Formula  Symmetry  Case  Theory  Remark  Result
Ta$_{8}$Sn  I4/mmm  (100) face, 19.6 Å film  GGA-PBEsol  -  density of states within about 0.2 eV of the Fermi level 1.030 states/eV per atom
TaPd$_{6}$Cu$_{5}$  Cmmm  (010) face, 17.6 Å film  r2SCAN meta-GGA  -  density of states within about 0.2 eV of the Fermi level 0.304 states/eV per atom
Sc3Pd2  P4/mmm  (110) surface, 9.2 Å film  GGA-PBEsol  -  density of states within about 0.2 eV of the Fermi level 0.951 states/eV per atom
SrAg$_{2}$Zn$_{2}$  P4/nmm  (100) face, 6.7 Å film  BEEF-vdW  -  density of states within about 0.2 eV of the Fermi level 0.449 states/eV per atom
Cr4Fe  C2/m  (100) surface, 11.5 Å film  GGA-PBEsol  -  density of states within about 0.2 eV of the Fermi level 1.134 states/eV per atom; spin polarisation near the Fermi level 24.17 %; largest spin moment on one atom 1.639 μB
Mg4Pt2Ga3  C2/m  (110) surface, 8.1 Å film  WC  -  density of states within about 0.2 eV of the Fermi level 0.484 states/eV per atom
ordered ScSe$_{0.5}$S$_{0.5}$  R3m  (11-20) face, 5.5 Å film  GGA-PBEsol  -  density of states within about 0.2 eV of the Fermi level 0.669 states/eV per atom
Ag5Sn  Cmmm  (100) surface, 4.2 Å film  HSE06 hybrid DFT  -  density of states within about 0.2 eV of the Fermi level 0.253 states/eV per atom
Zr3TiVN5  Imm2  (010) surface, 8.9 Å film  r2SCAN meta-GGA  not the ground state  density of states within about 0.2 eV of the Fermi level 0.308 states/eV per atom; largest spin moment on one atom 1.922 μB
Ru$_{2}$RhPt  P4mm  -  GGA-PBEsol  -  density of states within about 0.2 eV of the Fermi level 1.072 states/eV per atom; mean Fermi velocity 4.910 10⁵ m/s; shear modulus (Hill average) 181.4 GPa; Young's modulus (Hill average) 457.1 GPa; elastic constant C11 620.2 GPa; elastic constant C12 121.3 GPa
CrPtNi$_{3}$  C2/m  (010) face, 5.4 Å film  GGA-PBEsol  -  density of states within about 0.2 eV of the Fermi level 1.720 states/eV per atom
Ta$_{2}$NbP$_{3}$  -  (10-10)-oriented slab, about 10 Å thick ({11-20} on the underlying hexagonal axes), with Mo for the outermost Ta  HISS+SOC  -  density of states within about 0.2 eV of the Fermi level 0.424 states/eV per atom